Simulation summary

## MgGeAs2 (space group I-42d)
MACE-MPA-0 (machine-learned potential) results
mean atomic volume: 25.6 Å³ per atom

## ordered ZnTe0.25S0.25Se0.5 (space group P3m1), SL with (m, n) = (3, 3)
r2SCAN meta-GGA results
mean atomic volume: 23.4 Å³ per atom